RPBE at r2SCAN's lattice run on cubic Y2O3 (Ia-3), Zr on Y's site next to interstitial O, charge -1, C1 symmetry finished: O–Zr bond length at the defect = 2.066 angstrom